DFT results

Within rev-vdW-DF2//r²SCAN+rVV10, N/Ru(10-10) with 1.1 N atoms nm⁻² adsorbed on the originally clean surface (0.92 nm² cell) (remark: r2SCAN+rVV10 missed its lab check on level shifts; r2SCAN+rVV10's magnetism here may be an artefact) is found to have an electron work function of 5.16 eV and a shift in work function (ΔΦ) caused by the surface modification of 0.14 eV.
Within r²SCAN ΔSCF on r²SCAN+rVV10 geometries, a Br atom (bonded to Ti) of intact adsorbed TiBr4 on clean α-Al₂O₃(0001) (coverage 0.73 per nm²) (remark: not checked against measurements; partly dissociated, with a bond stretched by over 18%) is found to have a ΔBE(Br 3d5/2) vs. Br bonded to Ti in TiBr₄(g) of -2.42 eV, an initial-state contribution to the bromine 3d5/2 chemical shift from bromine bonded to titanium in TiBr₄ vapour of -1.20 eV and a screening contribution to the Br 3d5/2 binding energy shift with respect to Br bound to Ti in gaseous TiBr₄ of -1.22 eV.
Co(Ti) in tetragonal strontium titanium oxide in I4/mcm (charge -2, spin 3/2, about Ci symmetry, nucleus: Co with 6 O at 2.05 Å, part of the defect and with the most spin) was studied in HSE06 (remark: some of the distortion may be the host's own), where its net unpaired spin inside the atomic Voronoi polyhedron equals 2.724 electrons, its s-orbital spin population in the atom's PAW sphere equals 0.006 electrons, its l = 1 component of the spin population in the atom's PAW sphere equals 0.010 electrons and its d-orbital spin population in the atom's PAW sphere equals 2.701 electrons.
The mean spectrum of 8 random O atoms in non-crystalline In–Ga–Zn oxide with [In]:[Ga]:[Zn] = 3:1:1 (defect-free, quenched sample 5, 1 eV broadening, energy scale calibrated to ZnO's measured peak) was studied in LAK with a full core hole on r²SCAN geometries (remark: not checked against measurements; a learned potential made the glass), where its X-ray absorption cross-section σ at O K-edge peak 1 of 2 equals 0.96 Mb and its O K-edge XAS peak cross-section (peak 2 of 2) equals 0.74 Mb.
Within r2SCAN, V on W's site in amorphous W4N (mean over sites) (remark: not checked against measurements; a learned potential made the glass; sites were chosen for an easy hop of the host's atom) is found to have an energy barrier for hopping into an adjacent W vacancy of 0.64 eV.
Within HSE06 ΔSCF on r²SCAN+rVV10 geometries, an N atom (bonded to 2 C and Hf, and to Ga of the surface; one of 2 alike) of intact adsorbed Hf(NMe2)4 on bare GaAs(110) (coverage 0.74 per nm²) (remark: its lab check passed, but had no case like this) is found to have a N 1s core-level binding energy (CLBE, from the surface's pre-adsorption vacuum level, aligned to one measured peak) of 403.78 eV.
The etch step (*N)3SiF + HF(g) + HF(g) → (*N)2SiF2 + *NH + HF(g) (HF breaking the Si-N back bond, with a second HF as the proton's relay) on β-Si3N4(10-10) with 4.5 NH2 and 4.5 NH per nm² (1.32 nm² cell) was studied in r²SCAN+rVV10, where its dipole moment change Δμz per cell (z pointing out of the surface, after minus before the step, any volatile product removed) equals -0.02 e Å.
An O atom (bonded to 3 Ga; 3.75 Å from the defect) at interstitial H (charge +1; as a hydroxyl; nearest metals Ga at 2.3 Å, Ga at 2.3 Å, Ga at 2.5 Å, Ga at 3.3 Å and Ga at 3.3 Å) in amorphous gallium-zinc oxide (5:1 Ga:Zn) was studied in LAK on r²SCAN geometries (remark: such values missed their lab check; a learned potential made the glass), where its C_Q(¹⁷O) equals 4.16 MHz.